Calculated properties

At the r2SCAN level, MgAg6In in P4/mmm shows a reflectance (450 nm) of 59 %, a reflectance (550 nm) of 72 %, a reflectance (633 nm) of 76 % and a reflectance (650 nm) of 80 %.